Simulation summary

| compound | symmetry | case | functional | result |
|---|---|---|---|---|
| LiFeF6 | R-3 | +3.6% shear strain between [0001] and [11-20] | PBEsol0 | softest optical mode frequency at q = 0 (negative if unstable) 80.80 1/cm |
| CoNiIn2 | P4/mmm | - | DFT (LDA) | net magnetic moment μ 0.18 Bohr magnetons per atom |
| monoclinic GaBiO3 | Cm, no. 8 | - | DFT-HSE06 | length of lattice vector a 5.265 Å; b 5.232 Å; unit-cell parameter c 4.789 Å; ρ_calc 8.239 g/cm3; mean nearest-neighbor separation 1.946 Å; average nearest-neighbor distance around Ga (CN = 5) 1.940 Å |
| rhombohedral W2Si3C5 | R3m, no. 160 | - | OFR2 | cell volume per atom 11.3 Å3/atom |
| trigonal W2InScO8 | P-3m1, no. 164 | 2 GPa | DFT-HSE06 | calculated bandgap 3.91 eV |
| Si7C | Amm2 | +1.12% shear strain between [100] and [001] | vdW-DF-cx | calculated bandgap 0.00 eV |
| rhombohedral OsCsF6 | R-3, no. 148 | -3% uniaxial strain parallel to [1-100] | DFT-HSE06 | calculated bandgap 3.70 eV |
| monoclinic La4PAsSb2 | P2/m, no. 10 | +0.5% uniaxial strain parallel to [001] | r2SCAN+D3(BJ)-ATM+SOC | DOS within ~0.2 eV of E_F 0.083 states/eV per atom |
| tetragonal Pt2RhSc | P4/mmm, no. 123 | +2% strain along the [100] axis, no transverse cell relaxation | PET-OMat-S (machine-learned potential) | ΔE vs. the undeformed cell 5.216 meV/atom; tension-positive uniaxial stress 5.170 GPa |
| tetragonal Zn6SeTe5 | P-4m2, no. 115 | - | DFT-PBEsol | cell volume per atom 26.9 Å3/atom |
| rhombohedral Cd4MgS2Se3 | R3m, no. 160 | -4.5% uniaxial strain parallel to [0001] | PET-MAD-S 1.6+D3(BJ) (machine-learned potential) | cell volume per atom 26.0 Å3/atom |
| monoclinic Tl2YScTe3S | Pm, no. 6 | - | PET-MAD-S 1.6 (machine-learned potential) | bulk modulus K 33 GPa |